DFT results

## reaction Ru(EtCp)2* + H* → Ru(EtCp)* + EtCpH* on Ru(0001) precovered with 10.1 H per nm², 1.59 nm² cell, EtCpH: 1-ethylcyclopentadiene
harmonic transition-state theory on rev-vdW-DF2 results
remark: this method missed its lab check on clean surfaces' barriers; the search may have missed a lower arrangement of the layer; the path may rise further; only an estimate, as no saddle converged; may be too fast, as any rise to the separated fragments isn't counted
log10 of the site-normalized forward rate constant in s⁻¹ at unit coverages, 200 °C: 1.6
log10 of the site-normalized forward rate constant in s⁻¹ at unit coverages, 300 °C: 3.6
log10 of the site-normalized forward rate constant in s⁻¹ at unit coverages, 400 °C: 5.0

## elementary step CH₂CC* + O* → CHCC* + OH* on Mo(111)
harmonic transition-state theory on rev-vdW-DF2 results
remark: this method missed its lab check on barriers
log10 of the site-normalized forward rate constant in s⁻¹ at unit coverages, 200 °C: 0.8
log10 of the site-normalized forward rate constant in s⁻¹ at unit coverages, 300 °C: 3.0
log10 of the site-normalized forward rate constant in s⁻¹ at unit coverages, 400 °C: 4.5
base-10 logarithm of the per-site reverse rate constant in s⁻¹ at 300 °C and unit coverages: 7.5